Computed values

1. β-Si₃N₄(0001) with NH₂ and NH coverages of 6.0 and 6.0 nm⁻², etch step (*N)SiF3 + MeOH(g) → *NH + SiF3(OCH3)(g) (MeOH breaking the last Si-N back bond; once the site has reacted with 2 HF; the site also has a dative bond), 1.50 nm² cell: HSE06-D3(BJ)//r2SCAN+rVV10 with a ωB97M-V cluster correction (remark: r2SCAN+rVV10 missed its lab check on barriers; the reference surface relaxed to a lower form) energy barrier from the adsorbed reactants to the transition state 1.07 eV, saddle-point energy relative to the separated-reactant asymptote 0.52 eV, backward activation energy E_a,b (adsorbed products as reference) 1.55 eV
2. a-Al₂O₃ (7.2 OH/nm²), reaction HfCp2Cl2 → Hf(C5H5)2Cl* + Cl* (HfCp2Cl2 = dichlorobis(cyclopentadienyl)hafnium), 1.11 nm² cell: r2SCAN+rVV10 (remark: this method missed its lab check on barriers; one patch of a glass that a learned potential made; the slab has a lower form) E_a from the adsorbed state 0.18 eV, ΔE‡ relative to the separated reactants -1.21 eV
3. Si(111), with one H on each top Si atom, etch step (*Si)3Si• + CF3I(g) → (*Si)3SiI + CF3(g) (the dangling bond taking I from CF3I), 1.15 nm² cell: rev-vdW-DF2//r2SCAN+rVV10 (remark: r2SCAN+rVV10 missed its lab check on barriers; a barrierless path may exist; semilocal DFT tends to lower or remove radicals' barriers) energy barrier from the adsorbed reactants to the transition state 0.20 eV, saddle-point energy relative to the separated-reactant asymptote -0.14 eV, backward activation energy E_a,b (adsorbed products as reference) 0.64 eV, overall activation energy (maximum energy rise from any state to any later state, desorption included) 0.20 eV
4. Ge(100)-(2×1), with one H on each dimer atom, reaction Ge-H* + ZnEt2 → Ge-ZnEt* + C2H6 (ligand exchange on a hydrogen-ended surface), 1.28 nm² cell: RPBE//r2SCAN+rVV10 (remark: not checked against measurements) activation barrier from the adsorbed state 0.98 eV, ΔE_TS with reactants at infinite separation as reference 1.45 eV, energy barrier of the reverse surface reaction, from adsorbed products 2.27 eV, overall activation energy, largest rise from any state to a later one, with desorption included 1.45 eV
5. bare TiN(100) slab, reaction C5H7O2* + H2 → Hacac + H* at a full inhibitor layer of acetylacetone (enol) (bound by Hacac → C5H7O2* + ½ H2; 3.4 per nm²), 1.78 nm² cell: rev-vdW-DF2//r2SCAN+rVV10 (remark: r2SCAN+rVV10 missed its lab check on layers' densities and losses) E_a from the adsorbed state 1.36 eV, ΔE‡ relative to the separated reactants 1.19 eV, reaction energy before product desorption, relative to the separated reactants 1.17 eV, net reaction energy with reactants and products at infinite separation 1.91 eV, energy required to desorb the gaseous product 0.74 eV
6. a-SiO₂ (4.1 OH/nm²), reaction O-H* + Ru(dmpd)2 → O-Ru(dmpd)* + Hdmpd (Ru(dmpd)2 = bis(2,4-dimethylpentadienyl)ruthenium), 1.45 nm² cell: rev-vdW-DF2//r2SCAN+rVV10 (remark: r2SCAN+rVV10 missed its lab check on barriers; a higher saddle may lie on the way; a lower path may exist; one patch of a glass that a learned potential made; the saddle may be that of another motion; the slab has a lower form) E_a from the adsorbed state 1.32 eV, ΔE‡ relative to the separated reactants 0.18 eV
7. clean (110) surface of molybdenum, reaction MoF6 → MoF4* + F* + F* (in which further bonds part too), 1.12 nm² cell: r2SCAN+rVV10 (remark: this method missed its lab check on barriers) E_a from the adsorbed state 0.01 eV, ΔE‡ relative to the separated reactants -3.38 eV
8. amorphous ZrO2, reaction Zr-O + NH3 → Zr-NH2 + H-O of one molecule with one Zr-O bond, at one 2.05 Å bond picked as typical, with the attacked Zr bonded to 7 O, and the leaving O to 3 Zr at angles of 98° and 140° to the bond: rev-vdW-DF2 on r2SCAN+rVV10 geometries (remark: barely checked against measurements; a learned potential made the glass; other bonds change too; probably about 0.2 eV too low, to judge by coupled cluster on molecules; the search is unsure in glasses with a metal; includes the molecule's move from another atom, where it may react more easily; the attacked bond doesn't fully break) energy barrier relative to the most stable pre-reaction complex at the bond 1.05 eV
9. Si(001)-(2×1):H, reaction H* + H* → H2(g) (recombinative desorption) at neighbouring atoms of two dimers in one row (Si-H and Sn-H), 2.36 nm² cell: RPBE//r2SCAN+rVV10 (remark: r2SCAN+rVV10 missed its lab check on barriers) activation barrier 1.38 eV, energy barrier of the reverse surface reaction, from adsorbed products 0.13 eV, overall activation energy, largest rise from any state to a later one, with desorption included 1.38 eV
10. 2×1-reconstructed Si₀.₅Ge₀.₅(100) surface, one H per dimer atom, etch step (*Si)2(*SiH)GeF + HF(g) → (*Si)2GeF2 + *SiH2 (HF breaking the Ge-Si dimer bond), at a site where one Ge atom starts bonded to F at 1.76, Si at 2.40, Si at 2.41, Si at 2.45 Å, 1.22 nm² cell: r2SCAN+rVV10 (remark: this method missed its lab check on barriers; one random arrangement of the alloy) intrinsic activation energy (relative to the adsorbed reactant) 1.56 eV, saddle-point energy relative to the separated reactants 1.08 eV, backward reaction barrier 1.85 eV
11. clean tungsten (110) surface, reaction aniline → NHPh* + H* (dissociative adsorption), 1.13 nm² cell: r2SCAN+rVV10 (remark: this method missed its lab check on barriers) activation barrier from the adsorbed state 0.92 eV, ΔE_TS with reactants at infinite separation as reference -2.77 eV, backward reaction barrier 1.05 eV
12. amorphous Ta2O5 with 4.7 OH per nm², carrying the product of O-H* + Ru(dmbd)(CO)3 → O-Ru(CO)3(dmbd·H)*, reaction Ru(CO)3(dmbd·H)* + H2 → RuH(CO)3(dmbd·H)* + H* (with that H on an atom that held the fragment), 1.27 nm² cell: optB88-vdW//r2SCAN+rVV10 (remark: not checked against measurements; one patch of a glass that a learned potential made; the precursor's own reaction is doubtful; the saddle may be that of another motion; the slab has a lower form) E_a from the adsorbed state 1.02 eV, ΔE‡ relative to the separated reactants 0.86 eV
13. amorphous HfO2 with 6.7 OH per nm², reaction OH* + toluidine → C7H8N* + H2O (toluidine = p-toluidine), 1.19 nm² cell: rev-vdW-DF2//r2SCAN+rVV10 (remark: r2SCAN+rVV10 missed its lab check on barriers; one patch of a glass that a learned potential made) E_a from the adsorbed state 1.05 eV, ΔE‡ relative to the separated reactants -0.25 eV
14. Re(0001) at a terrace loading of 5.7 Cl/nm², etch step *ReCl3 + *Cl → ReCl4(g) (the Re is an adatom, and takes Cl from the terrace), 1.05 nm² cell: r2SCAN+rVV10 (remark: not checked against measurements) activation barrier 0.19 eV, transition-state energy relative to the adsorbed products 0.20 eV
15. pristine tetragonal SrTiO₃(001) with SrO termination, etch step *OH + *OH → *O + H2O(g) (H2O forming from OH and a neighbouring OH; once the site has reacted with 2 HF), 1.21 nm² cell: ωB97M-V//r2SCAN+rVV10 (remark: not checked against measurements; the initial surface may have a lower form) activation barrier 0.89 eV, reverse barrier height referenced to an intermediate 0.16 eV
16. bare Cu(100), reaction H2 → H* + H*, 1.01 nm² cell: r2SCAN+rVV10 (remark: this method missed its lab check on barriers) E_a from the adsorbed state 0.32 eV, ΔE‡ relative to the separated reactants 0.23 eV
17. bare rutile SnO2(110), etch step Cl2(g) → Cl (on 1 O) + Cl (on 1 Sn) (Cl2 breaking its Cl-Cl bond), 1.29 nm² cell: r2SCAN+rVV10 (remark: not checked against measurements; sensitive to the slab's thickness) energy barrier from the adsorbed reactants to the transition state 0.11 eV, saddle-point energy relative to the separated-reactant asymptote -0.77 eV, ΔE‡_rev 0.68 eV
18. fluorine-passivated wurtzite ZnO(10-10) with 11.9 fluorine atoms per nm², ligand transfer F* + SnCl4 → Cl* + SnFCl3, which hands Cl to a top Zn atom (originally bonded to 4 F and 1 O), 1.34 nm² cell: r2SCAN+rVV10 (remark: this method missed its lab check on barriers; a higher saddle may lie on the way; much of the barrier may be the way back from a partly reacted state; the surface is metastable, as it has a lower form) intrinsic activation energy (relative to the adsorbed reactant) 0.59 eV, saddle-point energy relative to the separated reactants -0.51 eV, transition-state energy relative to the adsorbed products 0.85 eV, overall energy barrier, desorption included (largest energy rise from any state to any later state) 1.10 eV
19. disordered RuO2 layer on Ru(0001), with 3.8 OH per nm² (a model of ruthenium's native oxide), reaction O-H* + SiMe2(NMe2)2 → O-SiMe2(NMe2)* + HNMe2 (SiMe2(NMe2)2 = bis(dimethylamino)dimethylsilane), 1.57 nm² cell: rev-vdW-DF2//r2SCAN+rVV10 (remark: r2SCAN+rVV10 missed its lab check on barriers; a higher saddle may lie on the way; includes a change of the surface's moments; includes a rearrangement of the surface; its electronic state is in doubt; one patch of a glass that a learned potential made) E_a from the adsorbed state 0.60 eV
20. non-crystalline CaMgSi₂O₆, reaction Mg-O + H2O → Mg-OH + H-O of one molecule with one Mg-O bond, at one 1.91 Å bond picked as typical, with the attacked Mg bonded to 4 O, and the leaving O to 1 Si, 1 Mg and 1 Ca at angles of 98° and 142° to the bond: PBE0-D3(BJ) on r2SCAN+rVV10 geometries (remark: barely checked against measurements; a learned potential made the glass; other bonds change too; probably about 0.2 eV too low, to judge by coupled cluster on molecules; the search is unsure in glasses with a metal; includes the molecule's move from another atom, where it may react more easily; the attacked bond doesn't fully break) energy barrier relative to the most stable pre-reaction complex at the bond 1.14 eV
21. Si₅₂N₅₆H₁₆ supercell representing Si-rich amorphous SiN:H with 13 at% H, reaction Si-N + H2O → Si-OH + H-N of one molecule with one Si-N bond, at the bond with the lowest transition state found: rev-vdW-DF2 on r2SCAN+rVV10 geometries (remark: barely checked against measurements; the glass is a bond-switching model; probably about 0.2 eV too low, to judge by coupled cluster on molecules) energy barrier relative to the most stable pre-reaction complex at the bond 0.43 eV
22. amorphous SiN:H network in which H makes up 20% of the atoms (Si₄₄N₆₂H₂₆ cell), reaction Si-H + H2S → Si-SH + H2 of one molecule with one Si-H bond, at one 1.48 Å bond picked as typical, with the attacked Si bonded to 2 H and 2 N, and the leaving H to 1 Si: rev-vdW-DF2 on r2SCAN+rVV10 geometries (remark: barely checked against measurements; the glass is a bond-switching model; other bonds change too; probably about 0.2 eV too low, to judge by coupled cluster on molecules; includes the molecule's move from another atom, where it may react more easily) energy barrier relative to the most stable pre-reaction complex at the bond 1.02 eV
23. Co(0001) at a terrace loading of 4.8 F/nm², etch step *CoF + *F → CoF2(g) (the Co is an adatom, and takes F from the terrace), 0.84 nm² cell: r2SCAN+rVV10 (remark: not checked against measurements) reaction barrier with respect to the path's starting point 0.48 eV, transition-state energy relative to the adsorbed products 0.30 eV
24. a-TiO₂ (4.1 OH/nm²), reaction O-H* + HfI4 → O-HfI3* + HI, 1.46 nm² cell: r2SCAN+rVV10 (remark: this method missed its lab check on barriers; one patch of a glass that a learned potential made) E_a from the adsorbed state 0.65 eV, ΔE‡ relative to the separated reactants -1.61 eV